crystal & system & functional & remark & C_Q(⁷¹Ga) [MHz] \\
\hline
amorphous InGaZnO4 of low density (5.24 g/cm³) & Ga atom (bonded to 4 O; 3.63 Å from the defect) at interstitial H (charge -1; as a hydroxyl; nearest metals In at 2.5 Å, In at 2.7 Å, Zn at 2.8 Å, In at 2.8 Å and In at 3.1 Å) & HSE06 on r2SCAN geometries & such values missed their lab check; a learned potential made the glass; metals trap two of the electrons, and in HSE06 such forms are almost never as stable as charge +1; includes a lasting rearrangement of the glass & 18.2 \\